First-principles data

r2SCAN+U+rVV10 gives VLiCl3 (P-31m) a formation energy per atom of -1.77 eV per atom.
r2SCAN gives potassium hexafluoroprotactinate(V) (KPaF6) (Cmme) a net magnetic moment μ of 0.00 μB/atom.
r2SCAN+rVV10 predicts that MoO3 (P-1) has a net magnetic moment μ of 0.00 μB/atom.
r2SCAN predicts that Cr2BiLiO6 (R3) has a site magnetic moment (max.) of 1.81 Bohr magnetons, a magnetic polarization J of 0.45 T, an unsigned degree of spin polarisation at E_F of 100 % and a magnetic energy difference ΔE = E_other − E_FM (lowest-energy other order) of 19 meV per magnetic atom.
r2SCAN gives ZnCo2O3 (Cc) a calculated energy gap of 0.36 eV.
r2SCAN+rVV10 gives Cs3Zr2Cl9 (R-3) a formation energy per atom of -2.29 eV per atom.
r2SCAN predicts that CuRhTeSe3 (Pc) has a bulk modulus of elasticity of 85 GPa, a G of 44 GPa and a modulus of elasticity of 113 GPa.
r2SCAN predicts that NiBe9 (R3m) has a G of 117 GPa and a modulus of elasticity of 273 GPa.
HSE06 gives Pb3HgBr6 (P-3m1) a calculated energy gap of 1.21 eV.
HSE06 predicts that TlKRb2F6 (Fm-3m) has a calculated smallest direct gap of 6.00 eV, a theoretical density of 4.30 g cm⁻³ and an energy above the lowest-energy combination of other phases of 27 meV/atom.
r2SCAN gives Cd2Li (I4/mmm) a formation energy per atom of -0.21 eV per atom.
r2SCAN predicts that Cu3K2F11 (Immm) has a net magnetic moment μ of 0.00 μB/atom.
PBE gives Rb2LiAlF6 (R-3m) (no spin) a mean atomic volume of 14.4 Å³ per atom.
r2SCAN+D4 gives La2GeBr2 (R-3m) a mean atomic volume of 34.0 Å³ per atom.
the RPA on the volume (on PBEsol's orbitals) predicts that Al5K2Sb3O16 (P1) has an equilibrium volume V_0 within the random phase approximation (RPA) of 11.29 Å³ per atom.
r2SCAN+D4 gives CN2S2Cl2 (Pbcm) a theoretical density of 2.16 g cm⁻³ and an energy above the lowest-energy combination of other phases of 224 meV/atom.
HSE06 predicts that Y2LuO3Cl3 (Pmmn) has a calculated smallest direct gap of 6.05 eV.
PBEsol predicts that Ga2Hg2Sm (I4/mmm) has a f → unoccupied band transition energy within Hubbard-I of 6.3 eV.
r2SCAN predicts that Li2TlAgF6 (R-3) has a formation energy per atom of -2.12 eV per atom.
r2SCAN gives LiRu2ZnP2 (P4mm) a calculated energy gap of 0.00 eV.
HSE06 predicts that CoPS (P21/c) has a calculated smallest direct gap of 1.83 eV.
r2SCAN gives Al3AgNi2Sc3 (P-62m) a theoretical density of 4.86 g cm⁻³, an E_coh of 4.40 eV per atom and a N(E_F) of 0.46 per eV per atom.
r2SCAN+rVV10 predicts that NbOCl2 (C2) has a net magnetic moment μ of 0.00 μB/atom.
r2SCAN predicts that Sr2MnTiO6 (Fm-3m) has a theoretical density of 5.46 g cm⁻³ and an E_coh of 5.90 eV per atom.